First-principles data

Within r2SCAN, LiLa₂AuO₂Se₂ (No. 115) (+2.4% biaxial strain in the (001) plane, other dimensions held) is found to have a computed smallest direct gap of 1.470 eV.
Within PBEsol, Sr₂Sb₂O₂S₃ (No. 12) is found to have a volume of 21.3 Å³ per atom.
LuSbI₆ (No. 5) was studied in TPSS (remark: doubtful: it includes the strain energy of another functional's geometry), where its formation energy equals -0.99 eV per atom.
LiRuIn₂ (No. 225) was studied in HSE06, where its density of states within about 0.2 eV of the Fermi level equals 0.405 states/eV per atom and its mean Fermi velocity equals 8.009 10⁵ m/s.
LuZnPO (No. 166) was studied in MACE-MPA-0 (machine-learned potential), where its lowest optical phonon at the zone centre (negative if imaginary) equals 73.83 cm⁻¹.
Within PBEsol, Ga₃BNAs₃ (No. 38) is found to have a shear modulus (Hill average) of 61.64 GPa, a Young's modulus (Hill average) of 152.8 GPa, a Poisson's ratio (Hill average) of 0.240, a Vickers hardness (empirical estimate) of 9.307 GPa, a longitudinal speed of sound in a polycrystal of 5.700 km/s and a transverse speed of sound in a polycrystal of 3.335 km/s.
Y₂CBr₂ (No. 166) (+2.4% shear strain between [11-20] and [0001]) was studied in rVV10 (remark: without LO-TO splitting), where its highest zone-center phonon frequency equals 488 cm⁻¹.
LaLuAg₂O₂ (No. 74) was studied in MS1, where its formation energy equals -2.06 eV per atom.
Within GW (G0W0@HSE06), Ga₃BP₄ (No. 115) (+2.25% biaxial strain in the (001) plane, other dimensions held) is found to have a computed smallest direct gap of 1.727 eV.
Hf₂ZrGa₃Al₆ (No. 69) (at 4 GPa) was studied in r2SCAN, where its longest distance from Al to its first shell of neighbours equals 2.954 Å and its change in volume equals -3.239 %.
Hf₂PtS₅Se (No. 156) (+2% uniaxial strain along [1-100], other dimensions held) was studied in HSE06+D3(BJ), where its lowest optical phonon at the zone centre (negative if imaginary) equals 25.21 cm⁻¹.
Ag₂BiSbSe₄ (No. 10) was studied in HSE06, where its volume equals 24.4 Å³ per atom.